the decomposition of surface-bound MoO(CH2CHCH2) to surface-bound Mo(CH2CHCH2) and oxygen adatom on Mo(110) was studied in rev-vdW-DF2 (remark: this method missed its lab check), where its activation barrier from the adsorbed reactant equals 0.87 eV.

the reaction CHCHCHCC* → CHCHCH* + C2* on Si-terminated hexagonal MoSi2(10-11) was studied in optB88-vdW//rev-vdW-DF2 (remark: the same calculation in rev-vdW-DF2 missed its lab check), where its activation barrier from the adsorbed reactant equals 2.37 eV.